Simulation summary

Formula; Case; Functional; Remark; Mean effective coordination number of Sm; Mean bond length of Sm [Å]; Mean Bader charge of Sm [e]; Shortest distance from Sm to Sm [Å]; Shortest distance from Sm to O vacancy [Å]; Mean change in the bond vectors far from the dopants [Å]
a free-standing (-111) film of 6 cation layers cut from monoclinic (P21/c) ZrO2; bare, doped with 2 Sm for Zr and 1 O vacancy per 44 Å² cell, dopants in the outermost cation layer; r2SCAN+rVV10; not checked against measurements; 5.45; 2.304; 2.13; 3.56; 2.09; 0.01